Q: What does GGA-PBE give for Dy3FeGe2 [Pnma, No. 62]?
A: The lattice constant a is 11.55 Å, the cell length b is 4.145 Å and the unit cell dimension c is 11.17 Å.